Calculated properties

Within r2SCAN, a Zn atom (bonded to 3 O; to 4 O without the defect; 1.89 Å from the defect) at an O vacancy (charge 0; the missing O was bonded to 2 Ga and 1 Zn; nearest metals Ga at 1.5 Å, Ga at 1.6 Å, Zn at 1.9 Å, Ga at 3.5 Å and Zn at 3.5 Å) in amorphous indium gallium zinc oxide with an atomic ratio of In:Ga:Zn = 1:3:2 (remark: not checked against measurements; a learned potential made the glass; with the core hole its sign may differ) is found to have a Zn 1s XPS binding energy shift (initial-state approximation) referenced to the mean of all Zn sites in the defect-free film of 1.07 eV and a Zn 1s binding energy shift in the initial-state approximation, relative to the same atom without the defect of 0.82 eV.
The etch step (*Ge)2(*SiH)Ge• + CH3Cl(g) → (*Ge)2(*SiH)GeCl + CH3(g) (the dangling bond taking Cl from CH3Cl) on Si0.5Ge0.5(100)-(2×1), with one H on each dimer atom (1.22 nm² cell) was studied in HSE06-D3(BJ)//r²SCAN+rVV10 with a CCSD(T) cluster correction (remark: not checked against measurements; one random arrangement of the alloy), where its E_ads = E(surface + reactant) − E(surface) − E(reactant) equals -0.27 eV, its energy of the separated products relative to the separated reactants equals -0.08 eV, its reaction energy from separated reactants to adsorbed products equals -0.13 eV and its desorption energy E_des of the volatile product equals 0.05 eV.
Within HISS, Al2SiO5/GaN(0001) with O_N near the interface (4.1 Å into the GaN from interface 1, the Ga face, (0001), of GaN against Al2SiO5) (remark: one site in one model; shallow levels aren't counted) is found to have a stable charge state q for EF anywhere in the GaN band gap of 1 e.
Within ωB97X-D3(BJ), the vapor-phase ligand metathesis of MoH(O)2Cl with AlH3 giving MoH2(O)2 and AlH2Cl is found to have an entropy of reaction at 298 K and 1 bar of 5.9 J/(mol K) and a zero-point energy difference (products minus reactants) of 3.7 kJ mol⁻¹.
An H atom (of a hydroxyl; nearest O at 0.978 and 2.44 Å; its O has Ga at 1.94 Å (which has 4 O), In at 2.29 Å (5 O), In at 2.35 Å (6 O)) at interstitial H (charge +1; as a hydroxyl; nearest metals Ga at 2.4 Å, In at 2.6 Å, In at 2.7 Å, In at 3.4 Å and In at 3.6 Å) in amorphous In-Ga mixed oxide with a molar In-to-Ga ratio of 3:1 was studied in HSE06 on r²SCAN geometries (remark: such values missed their lab check, which had only other elements; a learned potential made the glass), where its ²H NMR quadrupolar coupling parameter C_Q equals 0.267 MHz and its asymmetry ηQ of the quadrupole coupling tensor equals 0.04.
Within HSE06-D3(BJ)//r²SCAN+rVV10 with a CCSD(T) cluster correction, the reaction O-H* + VCl4 → O-VCl3* + HCl (first ligand exchange) on α-cristobalite SiO2(101) terminated by 4.9 non-geminal single silanol groups per nm² (1.63 nm² cell) (remark: not checked against measurements) is found to have a desorption energy of the gas-phase product of 0.29 eV.
A Ga atom (bonded to 4 O; 3.02 Å from the defect) at an O vacancy (charge 0; the missing O was bonded to 3 Ga; nearest metals Ga at 1.5 Å, Ga at 1.5 Å, Ga at 2.4 Å, Ga at 3.0 Å and Ga at 3.0 Å) in amorphous In-Ga oxide (In:Ga = 1:2) was studied in r2SCAN (remark: not checked against measurements; a learned potential made the glass; with the core hole its sign may differ), where its Ga 1s XPS binding energy shift (initial-state approximation) referenced to the mean of all Ga sites in the defect-free film equals -0.07 eV and its Ga 1s binding energy shift in the initial-state approximation, relative to the same atom without the defect equals 0.01 eV.
Within LAK on r²SCAN geometries, an O atom (bonded to 3 Ga; 3.05 Å from the defect) at interstitial H (charge -1; as H on metal; nearest metals Ga at 1.5 Å, Ga at 2.6 Å, Ga at 3.4 Å, Ga at 3.4 Å and Ga at 3.5 Å) in amorphous Ga2O3 (remark: such values missed their lab check; a learned potential made the glass; usually not the lowest form at this charge) is found to have a C_Q(¹⁷O) of -4.82 MHz.
An O atom (in a molecule with no bond to the surface; bonded to C; accepting 2 H bonds from O) of intact adsorbed acetone on Si(100)-(2×1) with one OH and one H coadsorbed on each dimer in a non-alternating arrangement along the row (coverage 0.85 per nm²) was studied in r²SCAN ΔSCF on r²SCAN+rVV10 geometries (remark: the surface is metastable, as it has a lower form; at best metastable, as a reacted form is lower; less sure, as electrons probably drifted into a level that the hole pulls down; a charge-transfer final state, so the main line may lie higher), where its BE(O 1s) relative to E_vac of the surface prior to adsorption (single-line experimental calibration) equals 537.15 eV.
A Zn atom (bonded to 4 O at 1.92 to 2.00 Å) (the 2nd highest in coupling of 3 such) in amorphous In-Zn mixed oxide with a molar In-to-Zn ratio of 1:5 (defect-free, quenched sample 6) was studied in HSE06 on r²SCAN geometries (remark: such values missed their lab check; a learned potential made the glass), where its nuclear quadrupole coupling constant C_Q of ⁶⁷Zn equals -13.4 MHz.
A top Ti atom (originally bonded to 5 O) carrying 3 SCH3 (the surface has 3 H on its O atoms) on TiO2 (rutile, P4₂/mnm, clean (110) surface) (1.15 nm² cell) was studied in r²SCAN+rVV10 (remark: a state may be metastable; sensitive to the slab's thickness), where its QTAIM charge of the Ti atom equals 2.07 e, its total ligand charge by Bader partitioning equals -1.35 e, its Δz(Ti), outward positive equals 2.36 Å, its d_min(Ti–surface) equals 1.90 Å and its CN of Ti to the surface (remaining bonds, excluding ligands) equals 3.
Pd on Sn's site in rutile SnO2 (space group P42/mnm) (net spin 0 μB at charge 0 and 1 μB at charge -1) was studied in r2SCAN (remark: one charge would lose its carrier to a band; such barriers missed their lab check, and real ones can be far lower), where its classical electron trapping barrier from configuration-coordinate potential energy curves, defect charge 0 before capture equals 0.47 eV and its classical h⁺ capture barrier (CCD curve crossing, q_initial = -1) equals 0.46 eV.
Within r2SCAN, gallium in place of an ruthenium atom in amorphous Ru70Ta30 (mean over sites) (remark: not checked against measurements; a learned potential made the glass) is found to have an E_sub (vs. bulk Ga and bulk Ru) of -0.47 eV.
Pd migration by the vacancy mechanism in Mo3Al (space group Pm-3n) (on Mo's site, paired with a vacancy of Mo) was studied in r2SCAN (remark: this method missed its lab check; an upper bound), where its extrinsic diffusion activation energy (fixed vacancy concentration) equals 2.45 eV.
A Zn atom (bonded to 4 O; 4.00 Å from the defect) at an O vacancy (charge 0; the missing O was bonded to 1 Ga and 2 Zn; nearest metals Ga at 1.5 Å, Zn at 1.7 Å, Zn at 2.2 Å, Zn at 3.1 Å and Zn at 3.2 Å) in amorphous In-Ga-Zn oxide (In:Ga:Zn = 1:1:4) was studied in LAK on r²SCAN geometries (remark: such values missed their lab check; a learned potential made the glass; the sign means little, as η is near 1), where its nuclear quadrupole coupling constant C_Q of ⁶⁷Zn equals 15.1 MHz.
the reaction SiHCH2CHCH2* → CH2CHCH2* + SiH* on Ni/Si-terminated NiSi(010) (axes b < a < c) was studied in rev-vdW-DF2 (remark: not checked against measurements), where its reaction energy for separately adsorbed reactants and products equals 0.01 eV.
Within optB86b-vdW on r²SCAN geometries, dissolved Os in NiSi2 (space group Fm-3m) (rich limits set by the pure elements or spontaneous vacancies, ignoring other compounds) (remark: not checked against measurements) is found to have an activation energy for interstitial diffusion at equilibrium under Ni-rich conditions, referenced to the most stable site of 4.72 eV and an activation energy for interstitial diffusion at equilibrium under Si-rich conditions, referenced to the most stable site of 5.70 eV.
interstitial hydrogen in amorphous indium silicon oxide (In:Si = 14:1) (152-atom sample no. 2, Fermi level at the conduction band minimum, against ½H2) was studied in HISS (remark: a learned potential made the glass; not checked against measurements; includes a lasting rearrangement of the glass), where its formation energy of a hydroxyl with two nearby trapped electrons at the most stable site in charge state -1 equals -0.08 eV.
the aqueous cleavage of the Ga-Sb bond of Ga(OH)2(H2O)-SbH2 (a cluster model of GaSb) by HF (3 further explicit waters, etchant at 1 mol/L, a path on which the metal first binds the new group) was studied in r²SCAN-D4/SMD//B3LYP-D4 (remark: this method missed its lab check; includes the metal's uptake of water; the metal may hold too few waters), where its Gibbs free energy of the product complex relative to the separated reactants at 25 °C equals -11.7 kJ mol⁻¹.
The vacancy–Hf complex (Va_La–Hf_La) in hexagonal La2O3 (space group P-3m1) (charge -3, spin 1/2, about C1 symmetry, nucleus: La with 7 O at 2.32 to 2.90 Å, 3.75 Å from the atom with the most spin) was studied in r²SCAN on HSE06 geometries (remark: not fully relaxed; probably depends on the cell's size; the isotropic part lacks core polarization), where its A_iso(¹³⁹La) equals 36.6 MHz and its axial component T of the ¹³⁹La A-tensor (A∥ = a_iso + 2T) equals 4.76 MHz.
The H–N complex (H_i–N_O) in theta-Al2O3 (space group C2/m) (charge -1, spin 1/2, on the O site with 3 Al at a mean 1.83 Å, about Cs symmetry, nucleus: O with 3 Al at 1.79 to 1.86 Å, 2.39 Å from the atom with the most spin, mean of 2 alike) was studied in r²SCAN on HSE06 geometries (remark: this charge is never the stable one; in a test radical the isotropic part was over 25% off the all-electron value), where its ¹⁷O isotropic hyperfine coupling constant equals -69.3 MHz and its ¹⁷O anisotropic HFCC A_aniso (A∥ = A_iso + 2A_aniso) equals -4.72 MHz.
An In atom (with a share of the trapped electrons; neighbours O at 2.20, 2.22, 2.26, 2.30 and 2.43 Å; nearest metal Ga at 2.76 Å; 2.92 Å from the defect) at interstitial H (charge -1; as a hydroxyl; nearest metals Ga at 2.4 Å, Zn at 2.4 Å, Ga at 2.5 Å, Ga at 2.5 Å and In at 2.8 Å) in amorphous indium gallium zinc oxide with an atomic ratio of In:Ga:Zn = 1:4:1 was studied in HSE06 on r²SCAN geometries (remark: such values missed their lab check, which had only other elements; a learned potential made the glass; metals trap two of the electrons, and in HSE06 such forms are almost never as stable as charge +1), where its ¹¹⁵In C_Q equals -255 MHz and its asymmetry ηQ of the quadrupole coupling tensor equals 0.51.
the intermediate in the aqueous cleavage of the Si-N bond of Si(NHSiH3)2(OH)-NHSiH3 (a cluster model of silicon nitride) by acetic acid (3 further explicit waters, etchant at 1 mol/L, associative path; at this point: adduct) was studied in B3LYP-D4/C-PCM, where its Si–N(leaving group) distance equals 1.985 Å.
Within HSE06 on r²SCAN geometries, an O atom (bonded to 2 Ga and 1 Zn; 3.53 Å from the defect) at interstitial H (charge -1; as a hydroxyl; nearest metals Ga at 2.4 Å, Zn at 2.4 Å, Zn at 2.5 Å, Ga at 3.0 Å and Ga at 3.4 Å) in amorphous Ga-Zn mixed oxide with a molar Ga-to-Zn ratio of 2:1 (remark: such values missed their lab check; a learned potential made the glass; metals trap two of the electrons; includes a lasting rearrangement of the glass) is found to have a C_Q(¹⁷O) of 6.29 MHz.
A surface Co atom (bonded to 9 Co, and to N and C of the adsorbate; 0.2 Å above the adsorbate-free surface's top heavy atom) beside the adsorbed product of the step NMe2* → MeN=CH2* + H* (earlier: NMe2 is adsorbed alone) on bare Co(0001) (coverage 1.19 per nm²) was studied in r²SCAN ΔSCF on r²SCAN+rVV10 geometries (remark: its lab check passed, but had no case like this; its calibration, in a metal, may not carry over; the product may have lower forms; about the mean of a spin-split line), where its Co 2p3/2 binding energy (referenced to the Fermi level, calibrated to one measured line) equals 778.46 eV.
A Ru interstitial defect (Ru_i) in alpha-Bi2Te3 (with the pure elements as reservoirs) was studied in r²SCAN+rVV10 with HSE06 band edges (remark: a lower state may be missing; not checked against measurements), where its E_form (EF at midgap) equals 1.63 eV and its preferred defect charge q with the electron chemical potential at mid-gap equals 2 e.
Within r2SCAN, substitutional Ru on the Ni site at the Σ7(321)[-111] symmetric tilt grain boundary in CsCl-type NiAl (3.26 solute atoms per nm²) is found to have a shortest Ru-Al contact of 2.44 Å, a shortest Ru-Ni contact of 2.77 Å, a q_Bader(Ru solute) of -2.62 e and an extra boundary-normal displacement of the grains compared with the clean boundary (positive = expansion) of 0.01 Å.
Within G0W0 from r²SCAN + r²SCAN relaxation energies, an As interstitial defect (As_i) in zinc-blende ZnS (space group F-43m) (remark: a lower state may be missing; may be too deep; a charge may not be stable; the host's gap may be too narrow; not converged with the cell's size; not checked against measurements) is found to have an ε(+2/+1) − Ev of 0.89 eV.
Within optB86b-vdW on r²SCAN geometries, Ni at the Si position (Ni_Si) in Pd2 Si1 (space group P-62m) (the lowest of the inequivalent sites, rich limits set by the pure elements or spontaneous vacancies, ignoring other compounds) (remark: not checked against measurements) is found to have a defect formation energy of dissolved Ni, Pd-rich chemical potentials, bulk Ni reference of 0.14 eV and a defect formation energy of dissolved Ni, Si-rich chemical potentials, bulk Ni reference of 2.16 eV.
Within HSE06, W on In's site in InAl3As4 (space group P-43m) (an ordered alloy, with the pure elements as reservoirs) (remark: a hybrid suits this metal reservoir poorly; not checked against measurements) is found to have an E_form (EF at midgap) of 3.53 eV, a preferred defect charge q with the electron chemical potential at mid-gap of 1 e, a formation energy (charge +1, Fermi level at VBM) of 2.46 eV, a formation energy (charge 0, Fermi level at VBM) of 3.70 eV and a formation energy (charge -1, Fermi level at VBM) of 5.44 eV.
an isolated Re adatom on Ta(110) was studied in r²SCAN+rVV10 (remark: this method missed its lab check on metal adatoms), where its E_ads (vs. isolated atom, negative = bound) equals -7.033 eV.
Within r²SCAN on HSE06 geometries, Pt at the Si position (Pt_Si) in 4H-SiC (4H polytype, charge -2, spin 1, on the hexagonal site of Si, about C3v symmetry, nucleus: C with 3 Si at 1.80 to 1.81 Å and 1 Pt at 2.13 Å, 2.13 Å from the atom with the most spin) (remark: the ground state is unsure; in a test radical the isotropic part was over 25% off the all-electron value) is found to have a carbon-13 contact hyperfine coupling of -3.06 MHz and a ¹³C anisotropic hyperfine parameter b (A∥ = a + 2b) of -0.66 MHz.